DFT results

V₂Fe₂CoZnO₁₀ in Pmn2₁, no. 31, transition: Néel / HSE06 fit to orders / θCW (HSE06, fit to magnetic configurations) -234 K
CdTeO2F2 in Cmcm, (111) surface / r2SCAN (remark: perhaps lowered by a distortion) / E_surf 0.44 J/m^2
UIn₂O₆ in Pbcn, no. 60 / r2SCAN+rVV10 / formation enthalpy -2.50 eV/atom
GeRuO₄ in P4̄2₁m, no. 113 / r2SCAN / formation enthalpy -1.50 eV/atom
V₃CrO₇ in P1̄, no. 2 / r2SCAN+U / shear modulus 101 GPa / E 262 GPa
Mn₂CaGeN₄ in P1, no. 1 / r2SCAN / formation enthalpy -0.63 eV/atom
TcMoBr₇ in P1̄, no. 2 / r2SCAN+rVV10 (remark: the magnetic order is undecided) / maximum local magnetic moment 2.00 μ_B / Js 0.03 T
MoYSbO₇ in P6₃mc, no. 186 / r2SCAN+rVV10 / volume 16.1 Å³ per atom